DFT results

Ba2ZnTe2F2 [P-4m2]
functional: r²SCAN+rVV10
hole eff. mass (ab plane): 0.68 m_0

AcZrRuO6 [P312]
functional: DFT-r2SCAN
hole eff. mass (ab plane): 8.3 m_0
mh* (∥ c): 18 m_0

In2AlAs3 [I-4m2]
functional: r²SCAN+rVV10
hole eff. mass (ab plane): 0.36 m_0
mh* (∥ c): 0.48 m_0

RbNpWO6 [Imma]
functional: DFT-r2SCAN
mh* (∥ c): 1.3 m_0
effective mass of holes in the b direction: 2.5 m_0
mh* along a: 3.9 m_0